| Formula | System | Method | Remark | Result |
|---|---|---|---|---|
| Hf0.5Zr0.5O2 in the tetragonal P42/nmc phase with 3.12% barium and 6.25% tantalum substitution on the cation sublattice | stress-free, one quasi-random Zr15Hf14Ta2BaO64 cell | r2SCAN+rVV10 | the tetragonal cell is distorted, and is tetragonal only on average | effective CN of Ta 5.3; average bond distance of Ta to its bonded neighbors 1.961 Å; effective CN of Hf 6.4; average bond distance of Hf to its bonded neighbors 2.127 Å; effective CN of Zr 6.4; average bond distance of Zr to its bonded neighbors 2.144 Å |
| Hf0.5Zr0.5O2 in the tetragonal P42/nmc phase with 6.25% lanthanum and 6.25% tantalum substitution on the cation sublattice | clamped to the polar phase's (001) plane at +2% biaxial strain, in its own lowest orientation, one quasi-random Hf14Zr14La2Ta2O64 cell | r2SCAN+rVV10 | the tetragonal cell is distorted, and is tetragonal only on average | effective CN of Ta 5.6; average bond distance of Ta to its bonded neighbors 1.988 Å; effective CN of O 3.1; average bond distance of O to its bonded neighbors 2.122 Å |